We ran r2SCAN on Nb3SiC in Cmcm, no. 63 and found that its crystallographic density Dx is 7.35 g/cm3, its signed distance to the hull of all other phases (positive above) is -1 meV per atom, its cohesive energy Ec is 7.03 eV/atom and its DOS at EF is 0.44 per eV per atom.

When Dy3CdO2(BH4)2Br4F in Pm, no. 6 is calculated with r2SCAN+rVV10, the crystallographic density Dx is 5.46 g/cm3 and the signed distance to the hull of all other phases (positive above) is 35 meV per atom.

We ran r2SCAN on RbLa4As2Te3 in R-3m, no. 166 and found that its crystallographic density Dx is 5.60 g/cm3, its signed distance to the hull of all other phases (positive above) is 30 meV per atom, its cohesive energy Ec is 4.72 eV/atom and its DOS at EF is 0.29 per eV per atom.

We ran r2SCAN+rVV10 on TlIn3P4 in P-43m and found that its crystallographic density Dx is 5.40 g/cm3, its signed distance to the hull of all other phases (positive above) is 56 meV per atom and its cohesive energy Ec is 3.28 eV/atom.

We ran r2SCAN on Ba2Ir3O9 in P-62c, no. 190 and found that its crystallographic density Dx is 7.58 g/cm3 and its cohesive energy Ec is 5.12 eV/atom.

We ran r2SCAN+rVV10 on KVO3 in P4mm and found that its crystallographic density Dx is 3.56 g/cm3, its signed distance to the hull of all other phases (positive above) is 67 meV per atom and its cohesive energy Ec is 5.38 eV/atom. Measurements on KVO3 (orthorhombic, Pbcm) find a density of 2.848 g/cm³ (calculated from measured cell, X-ray density).

We ran r2SCAN on TmAu3 in I4/mmm, no. 139 and found that its crystallographic density Dx is 16.43 g/cm3, its signed distance to the hull of all other phases (positive above) is 48 meV per atom and its DOS at EF is 0.38 per eV per atom.

When ordered Ga0.5Al0.5Te in Cm, no. 8 is calculated with r2SCAN+rVV10, the crystallographic density Dx is 4.71 g/cm3, the signed distance to the hull of all other phases (positive above) is -4 meV per atom and the cohesive energy Ec is 3.39 eV/atom.

When luzonite-type In0.25Ga0.75As is calculated with r2SCAN+rVV10, the crystallographic density Dx is 5.43 g/cm3, the signed distance to the hull of all other phases (positive above) is 20 meV per atom and the cohesive energy Ec is 3.40 eV/atom.

When Y3Sc2Ga3O12 in Ibca, no. 73 is calculated with r2SCAN, the crystallographic density Dx is 5.18 g/cm3, the signed distance to the hull of all other phases (positive above) is 58 meV per atom and the cohesive energy Ec is 6.35 eV/atom. In experiments on Y3Sc2Ga3O12 (garnet, Ia-3d), the density is 5.2 g/cm³ (single crystal, undoped).

When Hg9Cd11Te4S16 in P-4, no. 81 is calculated with r2SCAN+rVV10, the crystallographic density Dx is 6.29 g/cm3, the signed distance to the hull of all other phases (positive above) is 30 meV per atom and the cohesive energy Ec is 2.51 eV/atom.

We ran r2SCAN+rVV10 on Re17OsGeAs41 in Cm, no. 8 and found that its crystallographic density Dx is 10.69 g/cm3, its signed distance to the hull of all other phases (positive above) is 27 meV per atom, its cohesive energy Ec is 4.61 eV/atom and its DOS at EF is 0.23 per eV per atom.

When V9W5Se24 in Pmm2, no. 25 is calculated with r2SCAN, the crystallographic density Dx is 7.19 g/cm3, the signed distance to the hull of all other phases (positive above) is 83 meV per atom, the cohesive energy Ec is 4.51 eV/atom and the DOS at EF is 0.16 per eV per atom.

When Rh2Pd6Zn6Te in P4mm is calculated with r2SCAN, the crystallographic density Dx is 10.10 g/cm3, the cohesive energy Ec is 3.59 eV/atom and the DOS at EF is 0.23 per eV per atom.

We ran r2SCAN+rVV10 on KNaNd4Co4Si4 in P4mm and found that its crystallographic density Dx is 4.95 g/cm3, its signed distance to the hull of all other phases (positive above) is 33 meV per atom and its DOS at EF is 0.29 per eV per atom.

We ran r2SCAN on Y8N7F in Fm-3m and found that its crystallographic density Dx is 5.88 g/cm3, its cohesive energy Ec is 6.28 eV/atom and its DOS at EF is 0.167 per eV per atom.